First-principles data

When a neutral O interstitial in CsCl-type CaPd [Pm-3m] (32-atom cell, Ca-rich) is calculated with DFT-r2SCAN, the E_f is -3.92 eV.
When the (11-20) surface of BaCaS2 [P63/mmc] (10.4 Å film) is calculated with HISS, the IP is 4.70 eV.
We ran DFT-r2SCAN on the (101) surface of MoIr5Al4 [P4/mmm] (8.6 Å film) and found that its specific surface energy is 2.93 J m⁻².
We ran AM05 on the (11-20) surface of Sc4Pt2AgZn [R-3m] (7.0 Å film) (remark: doubtful: it includes the strain energy of another functional's geometry) and found that its specific surface energy is 1.44 J m⁻².
When IrCoGa₂ [P4/mmm] is calculated with OFR2, the magnetic moment is 0.13 μB per atom.
When InGeS₃ [C2/m] is calculated with r2SCAN+D3(BJ), the electron effective mass m* is 0.31 m₀.
We ran MS1 on the point defect Hg_In (site 6 of 7) in In₇AlPSb₇ [Pm] (with 14.3% mercury) and found that its DOS near EF (about ±0.4 eV) is 0.374 states/eV per atom.
When rocksalt NbC is calculated with HSEsol, the DOS near EF (about ±0.4 eV) is 0.289 states/eV per atom.
We ran rSCAN on the neutral point defect V_P in PdSi₃P₄ [I4̄2m] (32-atom supercell, referenced to the pure elements) (remark: doubtful: it includes the strain energy of another functional's geometry) and found that its E_f is 1.36 eV.
When the point defect Sn_Tl in Rb₂NaTlF₆ [Fm3̄m] (substitution level 1/4) is calculated with DFT-PBEsol, the substitution energy is -2.17 eV.
When the (010) surface of HfZrW2C4 [C2/m] (7.9 Å film) is calculated with r2SCAN+SOC, the DOS near EF (about ±0.2 eV) is 0.410 states/eV per atom.
When the (100) surface of Y4Al2O [I4/mmm] (6.8 Å film) is calculated with DFT (LDA), the E_vac − EF is 3.11 eV.
We ran DFT-PBEsol on the point defect Al_In in Sc₃Pd₂In₃ [P6̄2m] (substitution level 1/9) and found that its substitution energy is 0.12 eV.
We ran DFT-r2SCAN on In4Te3S [Fmm2] and found that its V/N is 31.7 Å^3/atom.
We ran HSE06+D3(BJ) on Se substituting for Te (site 2 of 5) in Pt4S3Te5 [P3m1] (1 in 20) and found that its substitution energy is 0.04 eV.
We ran DFT-r2SCAN on V2PdAuS4 [P-3m1] and found that its DOS near EF (about ±0.4 eV) is 0.406 states/eV per atom.
We ran r2SCAN+D3(BJ) on ZrSSe [P2/m] and found that its V/N is 24.2 Å^3/atom.
We ran DFT-r2SCAN on the point defect Sc_Ca in CaCu₃Se₃ [R3̄] (substitution level 1/4) and found that its substitution energy is -0.18 eV.
When the (010) surface of Cs2CaClI3 [Immm] (12.1 Å film) is calculated with r2SCAN+D3(BJ), the IP is 5.84 eV.
When the (010) surface of CdZn4Se3Te2 [Imm2] (8.4 Å film) is calculated with N12-SX, the conduction band minimum below the vacuum level is 3.23 eV.
We ran PET-MAD-S 1.6 (machine-learned potential) on the neutral point defect Geᵢ in Hf₃Ti₂Ge₃ [P6₃/mcm] (32-atom supercell, referenced to the pure elements) and found that its E_f is 0.05 eV.
When CaAg₂Zn₂(100) surface [I4/mmm] (t_film = 8.3 Å) is calculated with DFT-r2SCAN, the mean distance to the closest neighbouring atom is 2.667 angstrom, the slab thickness between the outermost nuclei is 6.567 angstrom and the min. internuclear distance is 2.399 angstrom.
We ran DFT-HSE06 on the point defect Au_Cu (site 5 of 5) in NiCu₈Al₃ [C2] (substitution level 1/32) and found that its DOS near EF (about ±0.4 eV) is 0.269 states/eV per atom.
We ran DFT-r2SCAN on the neutral point defect Bi_Cu in Y₂CuGeBi [P6₃/mmc] (30-atom simulation cell) and found that its DOS near EF (about ±0.4 eV) is 0.275 states/eV per atom.